{"compound": "intermetallic ScCuPb", "space_group": "F-43m", "method": "DFT-PBEsol", "formation energy per atom [eV atom⁻¹]": -0.36}
{"compound": "Sn2S3Se", "space_group": "P-3m1", "method": "rVV10", "formation energy per atom [eV atom⁻¹]": -0.44}
{"compound": "lithium yttrium phosphide Li3YP2", "space_group": "P-3m1", "method": "mBEEF", "formation energy per atom [eV atom⁻¹]": -1.19}
{"compound": "BeHgMnSe3", "space_group": "Imm2", "method": "DFT-r2SCAN", "remark": "not the ground state", "formation energy per atom [eV atom⁻¹]": -0.64}
{"compound": "Ge3Sc2SeTe5", "space_group": "R3m", "method": "r²SCAN+rVV10", "formation energy per atom [eV atom⁻¹]": -0.66}
{"compound": "Al2In2NAs3", "space_group": "Amm2", "method": "rSCAN", "remark": "doubtful: it includes the strain energy of another functional's geometry", "formation energy per atom [eV atom⁻¹]": -0.40}
{"compound": "Ge3C", "space_group": "P-3m1", "method": "DFT-r2SCAN", "formation energy per atom [eV atom⁻¹]": 0.57}
{"compound": "magnesium zinc cadmium oxide Mg2ZnCdO4", "space_group": "I-4", "method": "vdW-DF-C09", "formation energy per atom [eV atom⁻¹]": -2.07}
{"compound": "cadmium mercury zinc telluride Cd2Hg2ZnTe5", "space_group": "Imm2", "method": "LAK", "remark": "doubtful: it includes the strain energy of another functional's geometry", "formation energy per atom [eV atom⁻¹]": -0.36}
{"compound": "Pb4SnSe4Te", "space_group": "R3m", "method": "N12", "remark": "doubtful: it includes the strain energy of another functional's geometry", "formation energy per atom [eV atom⁻¹]": -0.42}
{"compound": "MgSn5", "space_group": "P-6m2", "method": "DFT-PBEsol", "formation energy per atom [eV atom⁻¹]": -0.03}
{"compound": "Al4Co4SiGe", "space_group": "C2/m", "method": "N12", "formation energy per atom [eV atom⁻¹]": -0.58}
{"compound": "Sr6SeTe3S2", "space_group": "C2", "method": "DFT-r2SCAN", "remark": "doubtful: it includes the strain energy of another functional's geometry", "formation energy per atom [eV atom⁻¹]": -2.18}
{"compound": "stannite-type ZnCu2GeS4", "method": "SG4", "formation energy per atom [eV atom⁻¹]": -0.43}
{"compound": "intermetallic CuAg2In", "space_group": "I4/mmm", "method": "DFT-r2SCAN", "formation energy per atom [eV atom⁻¹]": 0.03}
{"compound": "Al2InP2Sb", "space_group": "Cm", "method": "LAK", "remark": "doubtful: it includes the strain energy of another functional's geometry", "formation energy per atom [eV atom⁻¹]": -0.47}
{"compound": "intermetallic Zr2Hf3Ir", "space_group": "R-3m", "method": "MS-PBEl", "formation energy per atom [eV atom⁻¹]": -0.39}
{"compound": "Al2Se2ClBr", "space_group": "Cm", "method": "PBEsol+D3(BJ)-ATM", "formation energy per atom [eV atom⁻¹]": -1.08}
{"compound": "KHI2", "space_group": "I4/mcm", "method": "DFT-PBEsol", "formation energy per atom [eV atom⁻¹]": -0.91}
{"compound": "intermetallic MgLaCuGa2", "space_group": "I-4m2", "method": "MACE-MPA-0 (machine-learned potential)", "formation energy per atom [eV atom⁻¹]": -0.42}
{"compound": "Ge2SSe", "space_group": "I4_1/amd", "method": "DFT-HSE06", "formation energy per atom [eV atom⁻¹]": -0.12}
{"compound": "magnesium cadmium sulfide Mg2Cd5S7", "space_group": "R3m", "method": "DFT-r2SCAN", "formation energy per atom [eV atom⁻¹]": -1.06}
{"compound": "Al2GeS", "space_group": "I-42d", "method": "DFT-HSE06", "formation energy per atom [eV atom⁻¹]": -0.49}
{"compound": "GaIn2BSb3P", "space_group": "Pmm2", "method": "DFT-PBEsol", "formation energy per atom [eV atom⁻¹]": 0.10}
{"compound": "Na2ZnSiS4", "space_group": "I-4", "method": "r²SCAN+D3(BJ)-ATM", "remark": "doubtful: it includes the strain energy of another functional's geometry", "formation energy per atom [eV atom⁻¹]": -1.18}
{"compound": "Ba5CaGa2O2", "space_group": "I4/mmm", "method": "SevenNet-l3i5 (machine-learned potential)", "formation energy per atom [eV atom⁻¹]": -1.20}
{"compound": "intermetallic Sc2GaAl3", "space_group": "Pmm2", "method": "MACE-MPA-0 (machine-learned potential)", "formation energy per atom [eV atom⁻¹]": -0.49}
{"compound": "ReSSe", "space_group": "F-43m", "method": "DFT-PBEsol", "formation energy per atom [eV atom⁻¹]": -0.55}
{"compound": "Hf2V4CN5", "space_group": "P3m1", "method": "DFT-r2SCAN", "formation energy per atom [eV atom⁻¹]": -1.23}
{"compound": "intermetallic CaLa2Hg3", "space_group": "P4/mmm", "method": "DFT-HSE06", "formation energy per atom [eV atom⁻¹]": -0.59}
{"compound": "intermetallic ZrHfZn4", "space_group": "F-43m", "method": "SCAN+rVV10", "remark": "doubtful: it includes the strain energy of another functional's geometry", "formation energy per atom [eV atom⁻¹]": -0.32}
{"compound": "intermetallic Ti2CoAl3", "space_group": "R-3m", "method": "TPSS", "remark": "doubtful: it includes the strain energy of another functional's geometry", "formation energy per atom [eV atom⁻¹]": -0.43}